formula, symmetry, case, method, result
monoclinic Hf2ZrTiS8, P2/m, "+4.5% strain along [010], no Poisson relaxation", PBE+D3(BJ), "E_strain 17.46 meV per atom; σ (uniaxial, tension positive) 5.703 GPa"
rhombohedral Ta2CS, R-3m, under biaxial strain of -3.6% in the (10-10) plane, PBEsol, DOS within ~0.2 eV of EF 0.334 states/eV per atom; mean Fermi speed 5.912 10⁵ m/s; E_strain 50.39 meV per atom; half-trace of the in-plane stress tensor (compression negative) -17.00 GPa